A surface Al atom (bonded to F and 4 O, and to N of the adsorbate; 1.7 Å below the adsorbate-free surface's top heavy atom) beside intact adsorbed SiMe2(NMe2)2 on amorphous Al2O3 with 7.2 F per nm² (coverage 0.90 per nm²) was studied in HSE06 ΔSCF on r²SCAN+rVV10 geometries (remark: its lab check passed, but had no case like this; one small patch, and a learned potential made the glass; the surface is metastable, as it has a lower form; its calibration, in a metal, may not carry over), where its Al 2p3/2 BE (vs. E_vac of the adsorbate-free surface, one-point calibration to experiment) equals 81.78 eV.